Computed values

Formula; Space group; Case; Method; Remark; Result
zinc blende boron monophosphide (110); F-43m; 4.8 Å thick; DFT (LDA); doubtful: it includes the strain energy of another functional's geometry; surface energy 2.37 J/m²
Ge2Si5; Cm; neutral V_{Ge} defect (site 1 of 4), in the silicon-rich limit, using a cell of 42 atoms; DFT (LDA); doubtful: it includes the strain energy of another functional's geometry; formation energy 3.12 eV
CaNi4Si6; I-42m; (001) surface, 8.4 Å film; DFT-HSE06; doubtful: it includes the strain energy of another functional's geometry; surface energy 1.11 J/m²
Al2C; P-3m1; -; DFT (LDA); -; density of states within about 0.4 eV of the Fermi level 0.156 states/eV per atom
scheelite-type yttrium vanadate; I4_1/a; Au_{V} defect, on 1 of 4 sublattice sites; SCAN+rVV10; -; "net spin moment of the cell 1.998 μB; largest spin moment on one atom 0.506 μB"
Li6Be3Si2Ge; Imm2; -; SevenNet-l3i5 (machine-learned potential); -; formation energy -0.20 eV per atom
Th2Pd2In (100); P4/mbm; 11.7 Å thick; DFT-HSE06; -; calculated band gap 0.00 eV
AcTlSe2; R-3m; -; DFT-PBEsol; -; volume 32.9 Å³ per atom
TiVMoCo; P4mm; Al_{Co} defect, on 1 of 8 sublattice sites; DFT-PBEsol; -; substitution energy -0.07 eV
TaSiC2; R3m; neutral V_{Ta} defect, supercell size: 28 atoms; DFT-r2SCAN; -; "mean outward shift of the defect site's first shell of neighbours 0.093 Å; largest shift of a host atom 0.096 Å"
IrRh2Pt (11-20); R-3m; 6.8 Å thick; DFT-PBEsol; -; surface energy 2.82 J/m²
CaNi2P2O8; R-3; neutral V_{O} defect (3-fold site), 52-atom simulation cell, with respect to the elemental phases; DFT-r2SCAN; -; formation energy 4.43 eV